| compound | space group | functional | remark | result |
|---|---|---|---|---|
| NaScTe₂ (sodium scandium telluride) | #166 | r2SCAN+rVV10 | - | crystal elongation from the Wulff construction 1; flatness of the minimum-surface-energy crystal shape 1.04; relative area of the most exposed facet family in the Wulff construction 82 %; Wulff-shape surface energy Σγ_hkl A_hkl/ΣA_hkl 0.432 J/m2; formation energy ΔE_f for a 5 nm crystallite -1.301 eV/atom; Wulff shape sphericity Ψ 0.84 |
| Ruddlesden–Popper Sr₄V₃O₁₀ | - | r2SCAN | - | crystal elongation from the Wulff construction 1; flatness of the minimum-surface-energy crystal shape 1.47; relative area of the most exposed facet family in the Wulff construction 42 %; Wulff-shape surface energy Σγ_hkl A_hkl/ΣA_hkl 0.987 J/m2; formation energy ΔE_f for a 5 nm crystallite -2.941 eV/atom; Wulff shape sphericity Ψ 0.86 |
| Ba2MnGe2O7 | P-421m | r2SCAN | - | crystal elongation from the Wulff construction 1; flatness of the minimum-surface-energy crystal shape 1.272; relative area of the most exposed facet family in the Wulff construction 39 %; Wulff-shape surface energy Σγ_hkl A_hkl/ΣA_hkl 0.87 J/m2; formation energy ΔE_f for a 5 nm crystallite -2.307 eV/atom; Wulff shape sphericity Ψ 0.95 |
| TaRh | P4/mmm | r2SCAN | - | crystal elongation from the Wulff construction 1.02; flatness of the minimum-surface-energy crystal shape 1; relative area of the most exposed facet family in the Wulff construction 42 %; Wulff-shape surface energy Σγ_hkl A_hkl/ΣA_hkl 2.59 J/m2; formation energy ΔE_f for a 5 nm crystallite -0.184 eV/atom; Wulff shape sphericity Ψ 0.95 |
| Mg₃(BO₃)₂ | #58 | r2SCAN | - | crystal elongation from the Wulff construction 1.1; flatness of the minimum-surface-energy crystal shape 1.25; relative area of the most exposed facet family in the Wulff construction 43 %; Wulff-shape surface energy Σγ_hkl A_hkl/ΣA_hkl 1.083 J/m2; formation energy ΔE_f for a 5 nm crystallite -2.801 eV/atom; Wulff shape sphericity Ψ 0.91 |
| SrCu₂S₂ (strontium copper sulfide) | #141 | r2SCAN | with most of the surface rearranged | crystal elongation from the Wulff construction 1.1; flatness of the minimum-surface-energy crystal shape 1; relative area of the most exposed facet family in the Wulff construction 37 %; Wulff-shape surface energy Σγ_hkl A_hkl/ΣA_hkl 0.47 J/m2; formation energy ΔE_f for a 5 nm crystallite -0.993 eV/atom; Wulff shape sphericity Ψ 0.92 |
| intermetallic YPdSn | #62 | r2SCAN+rVV10 | - | crystal elongation from the Wulff construction 1.01; flatness of the minimum-surface-energy crystal shape 1.127; relative area of the most exposed facet family in the Wulff construction 28 %; Wulff-shape surface energy Σγ_hkl A_hkl/ΣA_hkl 1.39 J/m2; formation energy ΔE_f for a 5 nm crystallite -0.772 eV/atom; Wulff shape sphericity Ψ 0.95 |
| Sc₂CBi | #194 | r2SCAN+rVV10 | - | crystal elongation from the Wulff construction 1.16; flatness of the minimum-surface-energy crystal shape 1; Wulff-shape surface energy Σγ_hkl A_hkl/ΣA_hkl 1.30 J/m2; formation energy ΔE_f for a 5 nm crystallite -0.612 eV/atom |
| CaLa3Te4 | Cmmm | r2SCAN+rVV10 | - | crystal elongation from the Wulff construction 1.05; flatness of the minimum-surface-energy crystal shape 1.007; relative area of the most exposed facet family in the Wulff construction 68 %; Wulff-shape surface energy Σγ_hkl A_hkl/ΣA_hkl 0.56 J/m2; formation energy ΔE_f for a 5 nm crystallite -1.666 eV/atom; Wulff shape sphericity Ψ 0.81 |
| Sc₂TiIr₅B₂ (scandium titanium iridium boride) | #127 | r2SCAN | - | crystal elongation from the Wulff construction 1; flatness of the minimum-surface-energy crystal shape 1.13; relative area of the most exposed facet family in the Wulff construction 45 %; Wulff-shape surface energy Σγ_hkl A_hkl/ΣA_hkl 2.415 J/m2; formation energy ΔE_f for a 5 nm crystallite -0.717 eV/atom; Wulff shape sphericity Ψ 0.96 |
| MnSn2O6 | P42/mnm | r2SCAN | - | crystal elongation from the Wulff construction 1.37; flatness of the minimum-surface-energy crystal shape 1; relative area of the most exposed facet family in the Wulff construction 43 %; Wulff-shape surface energy Σγ_hkl A_hkl/ΣA_hkl 1.41 J/m2; formation energy ΔE_f for a 5 nm crystallite -1.744 eV/atom; Wulff shape sphericity Ψ 0.91 |
| Ge(TeO₃)₂ | #14 | r2SCAN+rVV10 | with most of the surface rearranged | crystal elongation from the Wulff construction 1.17; flatness of the minimum-surface-energy crystal shape 1.13; relative area of the most exposed facet family in the Wulff construction 51 %; Wulff-shape surface energy Σγ_hkl A_hkl/ΣA_hkl 0.784 J/m2; formation energy ΔE_f for a 5 nm crystallite -1.277 eV/atom; Wulff shape sphericity Ψ 0.90 |
| CeNi2Si3 | I4/mmm | r2SCAN | - | crystal elongation from the Wulff construction 1.19; flatness of the minimum-surface-energy crystal shape 1; Wulff-shape surface energy Σγ_hkl A_hkl/ΣA_hkl 1.61 J/m2; formation energy ΔE_f for a 5 nm crystallite -0.473 eV/atom; Wulff shape sphericity Ψ 0.94 |
| Ca5Bi3O | I4/mcm | r2SCAN+rVV10 | - | crystal elongation from the Wulff construction 1.07; flatness of the minimum-surface-energy crystal shape 1; relative area of the most exposed facet family in the Wulff construction 24 %; Wulff-shape surface energy Σγ_hkl A_hkl/ΣA_hkl 0.751 J/m2; formation energy ΔE_f for a 5 nm crystallite -1.390 eV/atom; Wulff shape sphericity Ψ 0.96 |
| Ni₇PtSi₈ (nickel platinum silicide) | #2 | r2SCAN | - | crystal elongation from the Wulff construction 1.1; flatness of the minimum-surface-energy crystal shape 1.07; Wulff-shape surface energy Σγ_hkl A_hkl/ΣA_hkl 1.76 J/m2; formation energy ΔE_f for a 5 nm crystallite -0.326 eV/atom; Wulff shape sphericity Ψ 0.94 |
| intermetallic Ta₂Ga | #140 | r2SCAN | - | crystal elongation from the Wulff construction 1; flatness of the minimum-surface-energy crystal shape 1.09; relative area of the most exposed facet family in the Wulff construction 43 %; Wulff-shape surface energy Σγ_hkl A_hkl/ΣA_hkl 2.565 J/m2; formation energy ΔE_f for a 5 nm crystallite 0.024 eV/atom; Wulff shape sphericity Ψ 0.97 |
| Dy₃ZrN₄ (dysprosium zirconium nitride) | #65 | r2SCAN+rVV10 | - | crystal elongation from the Wulff construction 1.02; flatness of the minimum-surface-energy crystal shape 1.004; Wulff-shape surface energy Σγ_hkl A_hkl/ΣA_hkl 1.50 J/m2; formation energy ΔE_f for a 5 nm crystallite -1.899 eV/atom; Wulff shape sphericity Ψ 0.81 |
| Ta₄C₃ (tantalum carbide) | #160 | r2SCAN+rVV10 | - | crystal elongation from the Wulff construction 1.03; flatness of the minimum-surface-energy crystal shape 1; relative area of the most exposed facet family in the Wulff construction 35 %; Wulff-shape surface energy Σγ_hkl A_hkl/ΣA_hkl 3.09 J/m2; formation energy ΔE_f for a 5 nm crystallite -0.381 eV/atom; Wulff shape sphericity Ψ 0.94 |
| RuSn | P213 | r2SCAN | with most of the surface rearranged | crystal elongation from the Wulff construction 1; flatness of the minimum-surface-energy crystal shape 1; Wulff-shape surface energy Σγ_hkl A_hkl/ΣA_hkl 1.383 J/m2; formation energy ΔE_f for a 5 nm crystallite 0.154 eV/atom; Wulff shape sphericity Ψ 0.93 |
| ZrNi₄As₂ (zirconium nickel arsenide) | #136 | r2SCAN | - | crystal elongation from the Wulff construction 1; flatness of the minimum-surface-energy crystal shape 1.02; Wulff-shape surface energy Σγ_hkl A_hkl/ΣA_hkl 1.57 J/m2; formation energy ΔE_f for a 5 nm crystallite -0.408 eV/atom; Wulff shape sphericity Ψ 0.95 |
| WAlB (tungsten aluminum boride) | #63 | r2SCAN | - | crystal elongation from the Wulff construction 1.03; flatness of the minimum-surface-energy crystal shape 1.08; relative area of the most exposed facet family in the Wulff construction 47 %; Wulff-shape surface energy Σγ_hkl A_hkl/ΣA_hkl 2.228 J/m2; formation energy ΔE_f for a 5 nm crystallite -0.118 eV/atom; Wulff shape sphericity Ψ 0.93 |
| ZrTiAs (zirconium titanium arsenide) | #139 | r2SCAN | - | crystal elongation from the Wulff construction 1.09; flatness of the minimum-surface-energy crystal shape 1; Wulff-shape surface energy Σγ_hkl A_hkl/ΣA_hkl 1.85 J/m2; formation energy ΔE_f for a 5 nm crystallite -0.842 eV/atom; Wulff shape sphericity Ψ 0.95 |
| In₄BiTe₂ (indium bismuth telluride) | #141 | r2SCAN+rVV10 | - | crystal elongation from the Wulff construction 1; flatness of the minimum-surface-energy crystal shape 1.048; Wulff-shape surface energy Σγ_hkl A_hkl/ΣA_hkl 0.36 J/m2; formation energy ΔE_f for a 5 nm crystallite -0.050 eV/atom; Wulff shape sphericity Ψ 0.98 |
| intermetallic TiW₃ | #225 | r2SCAN | - | crystal elongation from the Wulff construction 1; flatness of the minimum-surface-energy crystal shape 1; Wulff-shape surface energy Σγ_hkl A_hkl/ΣA_hkl 3.17 J/m2; formation energy ΔE_f for a 5 nm crystallite 0.345 eV/atom; Wulff shape sphericity Ψ 0.96 |